First-principles data

r2SCAN+rVV10 predicts that triclinic C$_{26}$H$_{22}$CuN$_4$O$_{10}$ (P$\bar{1}$, no. 2) has an average Bader volume per N atom of 9.7 Å3, an average Bader volume per H atom of 5.6 Å3, an average Bader volume per Cu atom of 9.5 Å3, an average Bader volume per C atom of 10.0 Å3 and an average Bader volume per O atom of 16.2 Å3.

r2SCAN predicts that orthorhombic Sc$_6$Rh$_2$Ag (Immm, no. 71) has an average Bader volume per Sc atom of 14.9 Å3, an average Bader volume per Rh atom of 30.3 Å3 and an average Bader volume per Ag atom of 36.2 Å3.

r2SCAN gives orthorhombic LaPd$_3$Ga (Imma, no. 74) an average Bader volume per La atom of 22.2 Å3, an average Bader volume per Pd atom of 21.0 Å3 and an average Bader volume per Ga atom of 15.1 Å3.

r2SCAN+rVV10 gives RbLiMgPo2 (I-4m2) an average Bader volume per Rb atom of 31.2 Å3, an average Bader volume per Li atom of 4.0 Å3, an average Bader volume per Mg atom of 7.9 Å3 and an average Bader volume per Po atom of 62.4 Å3.

r2SCAN predicts that tetragonal Sc$_2$CuAu (P4/mmm, no. 123) has an average Bader volume per Sc atom of 11.3 Å3, an average Bader volume per Cu atom of 22.0 Å3 and an average Bader volume per Au atom of 28.5 Å3.

r2SCAN gives NiPdPt2 (P4/mmm) an average Bader volume per Ni atom of 9.6 Å3, an average Bader volume per Pd atom of 14.2 Å3 and an average Bader volume per Pt atom of 16.4 Å3.

r2SCAN gives TaNiRhZn (F-43m) an average Bader volume per Ta atom of 13.3 Å3, an average Bader volume per Ni atom of 12.9 Å3, an average Bader volume per Rh atom of 17.7 Å3 and an average Bader volume per Zn atom of 11.6 Å3.

r2SCAN gives tetragonal Mg$_2$Co$_5$NiB$_2$ (P4/mbm, no. 127) an average Bader volume per Mg atom of 4.9 Å3, an average Bader volume per Co atom of 13.1 Å3, an average Bader volume per Ni atom of 12.5 Å3 and an average Bader volume per B atom of 8.7 Å3.

r2SCAN gives orthorhombic ScPd$_6$Zn$_5$ (Cmmm, no. 65) an average Bader volume per Sc atom of 9.7 Å3, an average Bader volume per Pd atom of 17.5 Å3 and an average Bader volume per Zn atom of 11.8 Å3.

r2SCAN predicts that tetragonal CaCoIn$_5$ (P4/mmm, no. 123) has an average Bader volume per Ca atom of 13.9 Å3, an average Bader volume per Co atom of 16.2 Å3 and an average Bader volume per In atom of 25.6 Å3.

r2SCAN gives hexagonal Y$_2$Ni$_3$Ge (P6$_3$/mmc, no. 194) an average Bader volume per Y atom of 14.6 Å3, an average Bader volume per Ni atom of 15.8 Å3 and an average Bader volume per Ge atom of 18.6 Å3.

r2SCAN gives orthorhombic V$_6$Cr$_5$Ga (Immm, no. 71) an average Bader volume per V atom of 11.5 Å3, an average Bader volume per Cr atom of 13.9 Å3 and an average Bader volume per Ga atom of 16.5 Å3.

r2SCAN+U predicts that LiTlNpF6 (P-31c) has an average Bader volume per Li atom of 3.0 Å3, an average Bader volume per Tl atom of 32.3 Å3, an average Bader volume per Np atom of 17.1 Å3 and an average Bader volume per F atom of 17.2 Å3.

r2SCAN+rVV10 gives rhombohedral RbTl$_2$LaCl$_6$ (R3, no. 146) an average Bader volume per Rb atom of 27.6 Å3, an average Bader volume per Tl atom of 34.3 Å3, an average Bader volume per La atom of 21.2 Å3 and an average Bader volume per Cl atom of 36.1 Å3.

r2SCAN+rVV10 predicts that monoclinic C$_8$H$_8$CuN$_4$NaO$_2$Se$_4$ (P2$_1$/c, no. 14) has an average Bader volume per Na atom of 9.6 Å3, an average Bader volume per Cu atom of 13.3 Å3, an average Bader volume per C atom of 9.3 Å3, an average Bader volume per O atom of 22.2 Å3, an average Bader volume per N atom of 16.7 Å3 and an average Bader volume per H atom of 4.3 Å3.

r2SCAN predicts that SrEuAg2S2F2 (P4mm) has an average Bader volume per Ag atom of 18.2 Å3, an average Bader volume per Sr atom of 17.0 Å3, an average Bader volume per Eu atom of 18.3 Å3, an average Bader volume per S atom of 25.2 Å3 and an average Bader volume per F atom of 13.3 Å3.

r2SCAN+rVV10 gives monoclinic Tl$_3$PmY$_2$S$_6$ (C2/m, no. 12) an average Bader volume per Tl atom of 29.6 Å3, an average Bader volume per Pm atom of 18.3 Å3, an average Bader volume per Y atom of 14.5 Å3 and an average Bader volume per S atom of 29.8 Å3.

r2SCAN+rVV10 gives Rb5OIBr2 (Immm) an average Bader volume per Rb atom of 29.3 Å3, an average Bader volume per O atom of 19.8 Å3, an average Bader volume per I atom of 63.8 Å3 and an average Bader volume per Br atom of 47.8 Å3.

r2SCAN gives orthorhombic Hf$_3$Zn$_3$Al (Imm2, no. 44) an average Bader volume per Hf atom of 17.1 Å3, an average Bader volume per Zn atom of 19.2 Å3 and an average Bader volume per Al atom of 14.6 Å3.

r2SCAN predicts that tetragonal NbPt$_{12}$Al$_3$ (P4/mmm, no. 123) has an average Bader volume per Nb atom of 11.3 Å3, an average Bader volume per Pt atom of 17.7 Å3 and an average Bader volume per Al atom of 5.4 Å3.

r2SCAN+rVV10 gives monoclinic Rb$_3$K$_2$NaI$_6$ (C2/m, no. 12) an average Bader volume per Rb atom of 30.3 Å3, an average Bader volume per K atom of 22.7 Å3, an average Bader volume per Na atom of 11.2 Å3 and an average Bader volume per I atom of 62.5 Å3.

r2SCAN predicts that monoclinic Y$_3$Ni$_2$Cu$_4$ (C2/m, no. 12) has an average Bader volume per Y atom of 15.5 Å3, an average Bader volume per Ni atom of 19.3 Å3 and an average Bader volume per Cu atom of 18.7 Å3.

r2SCAN gives Y2Pt4ZnSi3 (P-4m2) an average Bader volume per Y atom of 14.9 Å3, an average Bader volume per Pt atom of 23.8 Å3, an average Bader volume per Zn atom of 12.3 Å3 and an average Bader volume per Si atom of 12.1 Å3.

r2SCAN gives orthorhombic ScPtGaGe (Amm2, no. 38) an average Bader volume per Sc atom of 11.4 Å3, an average Bader volume per Pt atom of 23.2 Å3, an average Bader volume per Ga atom of 15.1 Å3 and an average Bader volume per Ge atom of 18.0 Å3.

r2SCAN+rVV10 gives rhombohedral NaPb$_2$InI$_6$ (R3, no. 146) an average Bader volume per Na atom of 10.3 Å3, an average Bader volume per Pb atom of 27.0 Å3, an average Bader volume per In atom of 32.0 Å3 and an average Bader volume per I atom of 53.3 Å3.

r2SCAN gives tetragonal Pd$_2$NbIn (P4/mmm, no. 123) an average Bader volume per Pd atom of 18.1 Å3, an average Bader volume per Nb atom of 14.7 Å3 and an average Bader volume per In atom of 16.1 Å3.

r2SCAN gives tetragonal NiRh$_4$Pt$_3$ (I4/mmm, no. 139) an average Bader volume per Ni atom of 10.2 Å3, an average Bader volume per Rh atom of 13.7 Å3 and an average Bader volume per Pt atom of 15.8 Å3.

r2SCAN gives cubic Pt$_2$B (Fm$\bar{3}$m, no. 225) an average Bader volume per Pt atom of 16.3 Å3 and an average Bader volume per B atom of 6.2 Å3.

r2SCAN+rVV10 gives monoclinic C$_5$H$_7$N$_5$O$_2$S (P2$_1$/c, no. 14) an average Bader volume per C atom of 9.2 Å3, an average Bader volume per H atom of 6.5 Å3, an average Bader volume per O atom of 18.3 Å3, an average Bader volume per N atom of 13.6 Å3 and an average Bader volume per S atom of 4.7 Å3.

r2SCAN+rVV10 gives monoclinic CsNiScS$_3$ (P2$_1$/m, no. 11) an average Bader volume per Cs atom of 35.1 Å3, an average Bader volume per Ni atom of 11.8 Å3, an average Bader volume per Sc atom of 10.1 Å3 and an average Bader volume per S atom of 29.0 Å3.

r2SCAN predicts that orthorhombic Mg$_2$Au$_5$Al (Pbam, no. 55) has an average Bader volume per Mg atom of 5.5 Å3, an average Bader volume per Au atom of 23.7 Å3 and an average Bader volume per Al atom of 6.7 Å3.

r2SCAN predicts that orthorhombic La$_4$GaSnO (Cmcm, no. 63) has an average Bader volume per La atom of 26.1 Å3, an average Bader volume per Ga atom of 39.3 Å3, an average Bader volume per Sn atom of 46.0 Å3 and an average Bader volume per O atom of 13.4 Å3.